Simulation summary

Within spin-polarised G0W0 from HSE06 (with r2SCAN+U's spin-orbit coupling added), Zn2GaMoO5 (space group R3m) (start: HSE06) is found to have a HSE06+G0W0 band gap with spin-orbit coupling of 2.15 eV, a CBM spin splitting (G0W0+SOC, HSE06 starting point) of 0.00 eV and an energy of the lowest unoccupied d state above the CBM (G0W0 on HSE06, with SOC) of 1.97 eV. Within r²SCAN, ThUTc4 (space group F-43m, No. 216) is found to have a crystal density of 12.85 g/cm³, an energy relative to the most stable decomposition products of 174 meV/atom, a crystal binding energy relative to isolated atoms of 6.07 eV atom⁻¹ and a density of states at the Fermi level of 1.51 per eV per atom. Within r²SCAN, Ta2RhZn (space group P4mm) is found to have a crystal density of 13.88 g/cm³, an energy relative to the most stable decomposition products of 65 meV/atom, a crystal binding energy relative to isolated atoms of 6.03 eV atom⁻¹ and a density of states at the Fermi level of 0.50 per eV per atom. calcium zirconate (space group R3c, No. 161) was studied in r²SCAN, where its calculated minimum direct energy gap equals 5.07 eV. Within r²SCAN, CaYCuO3 (space group Pbcm) is found to have a crystal density of 4.47 g/cm³ and a crystal binding energy relative to isolated atoms of 5.89 eV atom⁻¹. CuGe3 (space group Cmcm, No. 63) was studied in r²SCAN, where its formation enthalpy equals 0.3 eV atom⁻¹. Pa2IrAl3 (space group P63/mmc) was studied in r²SCAN, where its crystal density equals 10.87 g/cm³, its energy relative to the most stable decomposition products equals 13 meV/atom, its crystal binding energy relative to isolated atoms equals 5.75 eV atom⁻¹ and its density of states at the Fermi level equals 0.48 per eV per atom. NdAlBi2 (space group Cmcm, No. 63) was studied in r2SCAN+rVV10, where its average volume per atom equals 29 Å^3/atom.